thermal ALD of Rh on Rh(211) from Rh(CH2CHCHCH2)Cp, then O2, then H2, doses: 10 Pa for 2 s then 100 Pa for 10 s then 100 Pa for 10 s, with 5 s purges by a mean-field microkinetic model on rev-vdW-DF2 (worse than guessing on published processes) (remark: this model missed its lab check; every site acts as a step edge in the model; the precursor already loosens a ligand as it lands; the model has no sink for the precursor's carbon, so any that stays limits growth; saturation is unsure, as dense layers rebuild the surface; no growth of Rh, with solid C favoured; that may be false, as this functional puts deposition too far uphill) -> net areal density of Rh atoms added per cycle at 100 °C 0.00 atoms/nm²